With r²SCAN, we obtain for TiAgAu [I4mm] (fixed TiPtAu cell) a density of states within about 0.2 eV of the Fermi level of 0.426 states/eV per atom, a mean Fermi velocity of 3.676 10⁵ m/s, a spin polarisation near the Fermi level of 41.57 % and a largest spin moment on one atom of 0.458 μB.
With r²SCAN, we obtain for AlNb₂Mo₂W [Cm] a longitudinal speed of sound in a polycrystal of 5.541 km/s, a transverse speed of sound in a polycrystal of 2.644 km/s and an elastic Debye temperature of 349.3 K.
Calculations on Ti₄CN₃ [P3̄m1] with r²SCAN+SOC yield a formation energy of -1.57 eV/atom.
Calculations on scandium aluminate (ScAlO₃) [P2₁/m] (biaxially strained by +3% in the (100) plane) with MACE-MPA-0 (machine-learned potential) yield an energy relative to the unstrained cell of 16.18 meV/atom and a mean in-plane stress, positive in tension of 6.968 GPa.
With GGA-PBEsol, we obtain for TiNbCo₄Al₂ [Pmm2] a volume of 12.6 Å³/atom.
With r²SCAN+D4, we obtain for ordered CsAcSe₀.₅S₁.₅ [Pm] (+1.6% [100] uniaxial strain) a theoretical band gap of 2.88 eV.
Calculations on MoAl₅ [Amm2] with SOGGA11 yield a density of states within about 0.2 eV of the Fermi level of 0.473 states/eV per atom, a Drude plasma energy (mean over directions) of 5.571 eV and a resistivity times mean free path, ρλ (mean over directions) of 11.22 10⁻¹⁶ Ω m².
Calculations on Ge2S3Se [Cm] with DFT-LDA yield a volume of 24.7 Å³/atom.
With AM05, we obtain for Zr₂N₂Te [P6₃/mmc] (external pressure of 10 GPa) a density of states within about 0.2 eV of the Fermi level of 0.099 states/eV per atom.
Calculations on ordered Hf₀.₂₅Zr₀.₇₅TaN [I4mm] with GGA-PBEsol (remark: without LO-TO splitting) yield a highest zone-center phonon of 588 cm-1.
Calculations on SrCu₂GeS₃Se [P1] with MS0 yield a formation energy of -0.78 eV/atom.
Calculations on kesterite CZTS (biaxially strained by +1.2% in the (001) plane) with GGA-PBEsol yield a lowest optical phonon at the zone centre (negative if imaginary) of 76.49 cm⁻¹.
Calculations on LaTaN₂Te [P4mm] with HSE yield a theoretical band gap of 0.55 eV.
Calculations on ordered Mg₀.₂₅Zn₀.₇₅S₀.₅Se₀.₅ [R3m] with WC yield a formation energy of -0.84 eV/atom.
With HSE, we obtain for NaGaGe [P6₃/mmc] a volume of 23.9 Å³/atom.
With optB86b-vdW, we obtain for ordered Sr₀.₅Ca₀.₅Cl [R3̄m] a volume of 36.3 Å³/atom.
With r²SCAN, we obtain for Co₂HfSi₂ [I4/mmm] (+1.2% shear deformation between [100] and [001]) a lowest optical phonon at the zone centre (negative if imaginary) of 139.6 cm⁻¹.
Calculations on LaPtTe [P6̄m2] with GGA-PBEsol yield a resistivity times mean free path, ρλ (mean over directions) of 16.44 10⁻¹⁶ Ω m², a resistivity times mean free path, ρλ (in the basal plane) of 26.49 10⁻¹⁶ Ω m², a resistivity times mean free path, ρλ (along c) of 9.350 10⁻¹⁶ Ω m², a Poisson's ratio (Hill average) of 0.302, a longitudinal speed of sound in a polycrystal of 3.873 km/s and a transverse speed of sound in a polycrystal of 2.063 km/s.
With optPBE-vdW, we obtain for VTiSn₂C₄ [P3m1] (fixed HfTiSn₂C₄ cell) a theoretical band gap of 0.00 eV.
Calculations on SnPbSi [P3m1] with r²SCAN yield a lowest optical phonon at the zone centre (negative if imaginary) of 25.44 cm⁻¹.
Calculations on CaMnRhP2 [I-4m2] (-0.5% uniaxial strain along [100]) with r²SCAN yield a density of states within about 0.2 eV of the Fermi level of 0.372 states/eV per atom, an energy relative to the unstrained cell of 0.295 meV/atom and a uniaxial stress, positive in tension of -1.196 GPa.
With vdW-DF-cx, we obtain for ordered Sn₀.₅Ge₀.₅S [Cm] (remark: doubtful: the reference from which the result counts may be unsound) a formation energy of -0.54 eV/atom.
With HSE, we obtain for manganese telluride (MnTe) [Cmc2₁] a theoretical band gap of 2.91 eV. Experiment gives MnTe (B8, P63/mmc) an optical gap of 1.3 eV.
Calculations on Cu₂NiSiO₄ [P2/m] (+0.8% [001] uniaxial strain) with HSE yield a largest spin moment on one atom of 1.710 μB, an energy relative to the unstrained cell of 0.557 meV/atom and a uniaxial stress, positive in tension of 2.235 GPa.
With WC, we obtain for RbCs₂TeF [P4/mmm] a theoretical smallest direct gap of 1.915 eV.
With GGA-PBEsol, we obtain for Ti₃MoIr₂ [Cmmm] (biaxially strained by -1% in the (001) plane) a density of states within about 0.2 eV of the Fermi level of 0.454 states/eV per atom, an energy relative to the unstrained cell of 3.043 meV/atom and a mean in-plane stress, positive in tension of -3.271 GPa.
Calculations on 1T-hafnium diselenide [P3̄m1] (-3.6% (0001) biaxial strain, out-of-plane dimension fixed) with rVV10 yield an energy relative to the unstrained cell of 30.76 meV/atom and a mean in-plane stress, positive in tension of -5.595 GPa.
Calculations on ScCu₃AuSn [R3m] with LDA (VWN) (remark: doubtful: it includes the strain energy of another functional's geometry) yield an energy of mixing from ScCu4Sn and ScAu4Sn in the F-43m structure of -30.02 meV/atom.
Calculations on HfTi₂GeC₄ [P3m1] with EV93 (remark: doubtful) yield a hole mass (harmonic mean over directions) of 1.663 m_e.
Calculations on FeSi [Pm-3m] with TPSS yield a mean Fermi velocity of 1.562 10⁵ m/s.
Calculations on TiTa₂Nb₃C₃ [R3] with r²SCAN yield a density of states within about 0.2 eV of the Fermi level of 0.528 states/eV per atom.
Calculations on ordered In₀.₄Ga₀.₄Al₀.₂As₀.₄P₀.₆ [Cm] with DD-RSH-CAM yield a theoretical band gap of 1.82 eV.